We ran transition-state theory on HSE06-D3(BJ)//r2SCAN+rVV10 on the reaction MoO2Br2 → MoO2Br* + Br* on amorphous Al2O3 with 7.2 OH per nm² (1.11 nm² cell, gas at 10 Pa) (remark: r2SCAN+rVV10 missed its lab check on sticking probabilities; includes a surface proton's move; one patch of a glass that a learned potential made; other bonds change too; the product can fall back, so it assumes a further step that takes 1 s; the slab has a lower form; with estimated vibrations) and found that its log10(net TOF / s⁻¹) at 150 °C, without competing reactions is -1.5, its log10(net TOF / s⁻¹) at 250 °C, without competing reactions is 0.0, its log10(net TOF / s⁻¹) at 350 °C, without competing reactions is -0.2 and its log10(net TOF / s⁻¹) at 450 °C, without competing reactions is -1.7.
When the reaction Si-H* + SiMe3(NMe2) → Si-SiMe3* + HNMe2 (SiMe3(NMe2) = (dimethylamino)trimethylsilane) on Si-H/NH-terminated β-Si3N4(0001) (6.0 and 6.0 nm⁻², respectively) (1.50 nm² supercell, gas pressure 10 Pa) is calculated with transition-state theory on optB88-vdW//r2SCAN+rVV10 (remark: r2SCAN+rVV10 missed its lab check on sticking probabilities; with estimated vibrations), the log10(net TOF / s⁻¹) at 150 °C, without competing reactions is -25.7, the log10(net TOF / s⁻¹) at 250 °C, without competing reactions is -21.7, the log10(net TOF / s⁻¹) at 350 °C, without competing reactions is -19.0 and the log10(net TOF / s⁻¹) at 450 °C, without competing reactions is -17.0.
When the reaction RuO4 → RuO3* + O* at a full inhibitor layer of butanal (bound by butanal → C4H7O* + ½ H2; 3.8 per nm²), less one molecule per cell, on clean Ru(0001) (1.57 nm² supercell, gas pressure 10 Pa) is calculated with transition-state theory on optB88-vdW//r2SCAN+rVV10 (remark: not checked against measurements; from a constrained structure, not a true saddle; its electronic state is in doubt; the inhibitors move aside, over an unknown barrier; the product can fall back, so it assumes a further step that takes 1 s; with estimated vibrations), the log10(net TOF / s⁻¹) at 150 °C, without competing reactions is 2.0, the log10(net TOF / s⁻¹) at 250 °C, without competing reactions is 1.7 and the log10(net TOF / s⁻¹) at 350 °C, without competing reactions is 1.5.
When the reaction O-H* + Ru(chd)(CO)3 → O-Ru(CO)3(chd·H)* (Ru(chd)(CO)3 = tricarbonyl(1,3-cyclohexadiene)ruthenium) on amorphous SiO2 with 4.1 OH per nm² (1.45 nm² cell, gas at 10 Pa) is calculated with transition-state theory on rev-vdW-DF2//r2SCAN+rVV10 (remark: this method missed its lab check on sticking probabilities; an approximate top, which may be no true saddle; one patch of a glass that a learned potential made; the product can fall back, so it assumes a further step that takes 1 s; the slab has a lower form), the log10(net TOF / s⁻¹) at 150 °C, without competing reactions is -10.3, the log10(net TOF / s⁻¹) at 250 °C, without competing reactions is -11.3, the log10(net TOF / s⁻¹) at 350 °C, without competing reactions is -11.9 and the log10(net TOF / s⁻¹) at 450 °C, without competing reactions is -12.4.